First-principles data

At the r²SCAN level, Co migration by the interstitial mechanism in WSe2 (bulk 2H, charge +1, unpaired electrons: 2) (remark: this method missed its lab check) shows a migration barrier (within the (0 0 1) plane) of 0.59 eV.